## CdI2-type calcium iodide, freestanding sheet, 4 layers
LDA results
ionization energy: 6.78 eV

## ordered Mg0.5Cd0.5S0.5Te0.5 [P4/mmm, no. 123]
HSE06 results
density of states within about 0.4 eV of the Fermi level: 0.077 states/eV per atom

## As3 In4 N1 [Amm2, no. 38], neutral vacant In site (Va_{In}) (next to 2 N), 32-atom cell, from the pure elements
LDA results
remark: doubtful: it includes the strain energy of another functional's geometry
formation energy: 2.43 eV

## Pt2Al3 [P-3m1]
LDA results
density of states within about 0.4 eV of the Fermi level: 0.192 states/eV per atom